| crystal | symmetry | functional | net magnetization [T] | degree of spin polarisation at the Fermi energy [%] |
|---|---|---|---|---|
| intermetallic Pd$_2$PtCu | #63 | r²SCAN | 0.13 | -30 |